compound	symmetry	system	method	remark	result
orthorhombic Nb₂BaO₄	Pbcm	O vacancy defect, site 4d at 0.48 0.65 0.25	r2SCAN with HSE06 band edges	-	zero-phonon line for hole capture in charge state -1 1.09 eV; luminescence peak if a centre of charge -1 captures a hole radiatively 0.88 eV
tetragonal NbCu₂AgSe₄	P-42m	Nb vacancy defect	HSE06	-	trap level E_t − E_v (0/+) 0.35 eV; trap depth E_c − E_t (0/+) 1.67 eV; trap level E_t − E_v (2−/−) 1.50 eV; trap depth E_c − E_t (2−/−) 0.52 eV
monoclinic InAu₂Sr₈	C2/m	-	r2SCAN	-	EFG tensor eigenvalue V_zz for Au -9.87 ×10²¹ V/m²; η_Q(Au) 0.19; modulus of the gold nuclear quadrupole coupling e²Qq/h 131 MHz; highest Au NQR frequency 65.7 MHz
hexagonal AuHf₃C₂	P6₃/mmc	-	r2SCAN	-	EFG tensor eigenvalue V_zz for Au -44.6 ×10²¹ V/m²; η_Q(Au) 0.00; modulus of the gold nuclear quadrupole coupling e²Qq/h 590 MHz; highest Au NQR frequency 295 MHz
cubic AlP (110)/orthorhombic Bi₂SiO₅ (110) heterostructure	-	-	r2SCAN+rVV10 with HSE06 band edges	this method missed its lab check	conduction band offset E_c(AlP) − E_c(Bi₂SiO₅) 0.46 eV
ZnFe₀.₅Cr₁.₅O₄	Fd-3m	random solid solution	HSE06	-	calculated energy band gap 3.46 eV
hexagonal CuS (0001)/corundum-type Mg₄Nb₂O₉ (0001)	-	-	r2SCAN+rVV10 with HSE06 band edges	this method failed a lab check: a barrier's change between two metals on one substrate	Schottky barrier Φ_n 3.68 eV; Schottky barrier Φ_p 1.56 eV
trigonal Mn₄WTa	P-3m1	-	r2SCAN + SOC	-	orbital magnetic moment of tantalum with spins along [−0.13 −0.26 1] 0.003 μB; orbital magnetic moment of tungsten with spins along [−0.13 −0.26 1] -0.019 μB; orbital magnetic moment of tantalum with spins along [0.50 1 0.08] 0.003 μB; orbital magnetic moment of tungsten with spins along [0.50 1 0.08] -0.014 μB
orthorhombic In₂Pt₃Ge	Cmcm	-	r2SCAN	-	luminous transmittance T_lum for a 10 nm thin film 29 %
tetragonal AlHfIr₂	I4/mmm	-	r2SCAN	-	EFG tensor eigenvalue V_zz for Ir 10.4 ×10²¹ V/m²; η_Q(Ir) 0.00; modulus of the iridium nuclear quadrupole coupling e²Qq/h 206 MHz; highest Ir NQR frequency 103 MHz; EFG tensor eigenvalue V_zz for Hf -1.97 ×10²¹ V/m²
triclinic IrRuTe₆	P-1	-	r2SCAN+rVV10	-	modulus of the iridium nuclear quadrupole coupling e²Qq/h 78.6 MHz; highest Ir NQR frequency 43.2 MHz
rhombohedral ZnCd₄Se₅	R3m	holes	r2SCAN + SOC	The undoped crystal's own electrons and holes change the coefficient by 10 μV/K or more up to 10¹⁸ per cm³ at 900 K, and the second set's often at heavier doping and lower temperature too. Those values hang on the gap, and on giving electrons and holes the same relaxation time. r2SCAN usually makes a gap too narrow. HSE06 gives these bands a gap of 1.45 eV	largest ratio of power factor to scattering time at 600 K 19 ×10¹⁰ W/(m K² s)
C14H10Br2Cu2N4	C2/c	S on N's site, site 8f at 0.07 0.27 0.09	r2SCAN+rVV10 with HSE06 band edges	further charges may be stable	trap depth E_c − E_t (−/0) 0.13 eV
orthorhombic IrNiSi₂	Pmc2₁	-	r2SCAN	-	modulus of the iridium nuclear quadrupole coupling e²Qq/h 362 MHz; highest Ir NQR frequency 183 MHz
Mg6CdZnO8	P4/mmm	Li on Cd's site, in the growth that favours it most	r2SCAN with HSE06 band edges	Its formation energy is below zero at every Fermi level, so either the crystal takes up this defect in bulk, or a competing phase that would limit it isn't listed	defect formation energy of the 0 charge state for E_F at the valence band edge -0.46 eV; defect formation energy of the -1 charge state for E_F at the valence band edge -0.42 eV
tetragonal RuCuLaBaO₆	I-4	-	r2SCAN	-	AFM ordering temperature (T_N) 45 K; molecular-field ordering temperature 105 K; bandwidth of spin-wave excitations 80 meV
3C-Ag (111) on top of grossite CaAl₄O₇ (11-1)	-	-	r2SCAN+rVV10	-	interfacial dipole -1.00 eV
SrCrN2	P21/c	-	r2SCAN shifted to the HSE06 gap	-	coefficient of direct absorption for 589 nm light 33 per μm
Na3Np2TiS6	C2/m	-	r2SCAN shifted to the HSE06 gap	-	real part of the complex refractive index at 589 nm 1.72
monoclinic Au₂Na₃KSb₂	Pm	Au-197 Moessbauer spectrometry	r2SCAN+rVV10	-	Au Mössbauer ΔE_Q -4.67 mm/s; EFG tensor eigenvalue V_zz for Au -42.4 ×10²¹ V/m²; η_Q(Au) 0.49
monoclinic In₂Zn₃Pd₄	C2/m	-	r2SCAN	-	second-order elastic constant C46 3.7 GPa
TaNi5Rh2	Pbam	-	r2SCAN + SOC	-	MAE density 0.30 MJ/m³; magnetic anisotropy energy (MAE) 0.037 meV per magnetic atom; anisotropy field 1.9 T; magnetic hardness parameter 1.56; theoretical maximum energy product 31 kJ/m³
tetragonal YOF	P4/nmm	vanadium incorporated on the Y sublattice	r2SCAN with HSE06 band edges	-	trap level E_t − E_v (+/2+) 1.36 eV; trap depth E_c − E_t (+/2+) 5.27 eV; trap level E_t − E_v (0/+) 2.91 eV; trap depth E_c − E_t (0/+) 3.73 eV; trap level E_t − E_v (−/0) 4.19 eV; trap depth E_c − E_t (−/0) 2.45 eV
tetragonal K₄Nb₈SiO₃₄P₄	P-4m2	Si-on-Nb antisite defect, site 4i at 0.32 0.32 0.5, in the growth that favours it most	r2SCAN with HSE06 band edges	By its imaginary polar vibration the perfect crystal would distort at 0 K, and these numbers are for the undistorted form	defect formation energy of the -1 charge state for E_F at the valence band edge 2.92 eV